Computed values

Compound & Space group & System & Functional & Result & experiment \\
\hline
ordered Ga$_{0.75}$Al$_{0.25}$Te$_{0.25}$Se$_{0.75}$ & P3m1, trigonal & - & DD-r²SCANH with spin-orbit coupling & excess of the least direct gap over the band gap by DD-r2SCANH 0.18 eV & - \\
ZnSc$_{8}$Hf$_{3}$Ti$_{4}$N$_{16}$ & R3m, rhombohedral & - & r²SCAN, from the optical spectrum & plasma energy of the free electrons 3.90 eV & - \\
Ce2Ta3Nb3Se6S6 & P-62m & - & r2SCAN meta-GGA & formation energy -1.4 eV per atom & - \\
ZnSe (zinc(II) selenide) & - & temperature: 300 & HSE06 hybrid DFT & lattice thermal conductivity along c at 300 K by the Boltzmann equation in HSE06 19.20 W/(m K) & thermal conductivity 18 W/(m K) (polycrystal, CVD) \\
trigonal magnesium arsenide & - & (10$\bar{1}$2) surface plane & r²SCAN+rVV10 & surface energy 0.8 J/m² & - \\
PdAl2 & Fm-3m & spin-orbit: if heavy & isotropic Eliashberg theory in r²SCAN & superconducting temperature by isotropic Eliashberg theory in r2SCAN, with any correction for spin-orbit coupling 0.4 K & - \\
ordered Mg$_{0.5}$Cd$_{0.5}$SiAsP & P1, triclinic & - & r2SCAN meta-GGA & density 3.78 g/cm³; energy above competing phases 5 meV/atom; cohesive energy 3.44 eV/atom & - \\
Y$_{3}$Ge$_{6}$N$_{11}$ & P4bm, tetragonal & - & r²SCANh & computed band gap 4.0 eV & - \\
BiNOF6 & Pa-3 & - & r²SCAN+rVV10 & formation energy -1.6 eV per atom & - \\
PdSn2O6 & P42/mnm & - & r2SCAN meta-GGA & bulk modulus 213 GPa & - \\
CrN$_{2}$H$_{2}$ & P6$_{3}$/mmc, hexagonal & - & r²SCAN+rVV10 & shear modulus 60 GPa; Young's modulus 144 GPa & - \\
beta-copper thiocyanate & R3m, rhombohedral & - & r²SCAN with the gap of HSE06, with independent particles & highest principal long-wave refractive index 2.41; energy of the single oscillator that stands for its dispersion 6.3 eV & - \\